SevenNet-l3i5 (machine-learned potential) run on trigonal chromium nitride Cr6N (space group P-31m) finished: lowest optical phonon at the zone centre (negative if imaginary) = -172.4 cm⁻¹